LaTi2B2 in Fmmm
functional: PBEsol
average volume per atom: 16.2 A^3/atom

CuTa2O6 in No. 44, Ag replacing Cu, 1 in every 4 substituted
functional: r2SCAN
cell parameter a: 5.546 Å
unit-cell parameter b: 7.501 Å
lattice constant c: 5.426 Å
mean dopant–neighbour distance over the 5 closest atoms: 2.389 Å
ΔV/V (per-atom volumes): 3.945 %

Sc2Fe3Al in No. 194
functional: PET-OMat-S (machine-learned potential)
K_0: 92 GPa

SrNi2Ga2 in No. 139
functional: r2SCAN
cell parameter a: 4.168 Å
lattice constant c: 10.46 Å
volumetric mass density: 6.292 g/cm^3
mean nearest-neighbor separation: 2.552 Å
shortest interatomic distance: 2.362 Å

Co3Pt2Ni4 in C2/m, (110) surface, 9.7 Å film
functional: r2SCAN
remark: doubtful: it includes the strain energy of another functional's geometry
specific surface energy: 2.39 J m⁻²

(110)-oriented ZrCuGa surface in No. 216, 12.5 Å thin film
functional: r2SCAN+rVV10
work function Φ: 4.03 eV

Mo2VSe6 in No. 8
functional: PET-OMat-S (machine-learned potential)
remark: doubtful: it includes the strain energy of another functional's geometry
E_form: -0.68 eV per atom

ordered In0.125Ga0.5Al0.375N in No. 156, neutral antisite In on the Ga sublattice (site 1 of 4), 48-site supercell, all Δμ = 0 relative to the elemental phases
functional: WC
remark: doubtful: it includes the strain energy of another functional's geometry
defect formation energy: 1.57 eV

wurtzstannite Cu2ZnGeS4, As replacing S (site 1 of 3), 1 in every 16 substituted
functional: HSE06
remark: doubtful: it includes the strain energy of another functional's geometry
substitution energy E_sub: 1.86 eV

Mn3Fe3Pt2Ni2 in P4mm, Al substituting for Fe (next to 8 Fe and 4 Mn), 16.7% Al
functional: PBEsol+DMFT
max. long-lived d moment (PM state): 3.541 Bohr magnetons
largest unscreened (instantaneous) d-shell local moment: 3.699 Bohr magnetons

C in No. 227
functional: HSE06
calculated E_g: 5.30 eV
experimental value: band gap 5.47 eV (diamond, undoped)

(010)-oriented BaMgF4 surface in No. 36, 14.6 Å thin film
functional: r2SCAN
specific surface energy: 0.37 J m⁻²

ordered Ga0.6Al0.4P0.6Sb0.4 in No. 44
functional: SevenNet-0 (machine-learned potential)
K_0: 61 GPa

In3AlAs2Sb2 in P1, neutral Sb vacancy (next to 1 Al and 3 In), 32-atom cell
functional: r2SCAN
average displacement of first-nearest-neighbor atoms away from the defect site: -0.191 Å
maximum atomic displacement in the host lattice: 0.674 Å

(110)-oriented MoGeO4 surface in No. 109, 6.8 Å thin film
functional: LDA
remark: doubtful: it includes the strain energy of another functional's geometry
specific surface energy: 1.07 J m⁻²

ordered In0.125Ga0.25Al0.625N in No. 25, neutral vacancy on the N sublattice (site 2 of 6), simulation box of 32 atoms
functional: PBEsol
remark: doubtful
total spin magnetic moment of the cell: 0.162 Bohr magnetons
maximum spin magnetic moment on a single atom: 0.023 Bohr magnetons